Calculated properties

Crystal, Space group, Method, Mean density of states in a window of roughly ±0.2 eV centred on EF [states/eV per atom], DOS spin polarization near EF [%], Maximum spin magnetic moment on a single atom [μ_B]
Mn-Co-Pt-Ni compound MnCo3Pt2Ni2, #115, HSE12s, 0.344, -54.54, 4.149